Calculated properties

compound	symmetry	case	theory	vacuum work function [eV]
Mo$_{9}$Se$_{11}$	P6$_{3}$/m, #176	(10-10) slab	DFT (r2SCAN)	5.45
TiW$_{7}$	R-3m, #166	(10-11) slab	r2SCAN+rVV10	3.95
Ba$_{2}$Bi$_{3}$	Immm, #71	(110) slab	r2SCAN+rVV10	3.78
Y$_{12}$Ni$_{6}$Zn	Im-3, #204	(321) slab	DFT (r2SCAN)	3.23